Calculated properties

| compound | symmetry | method | lowest optical phonon at the zone centre (negative if imaginary) [cm⁻¹] |
|---|---|---|---|
| InZr2N | R3m | PET-OMAD-S (machine-learned potential) | 78.94 |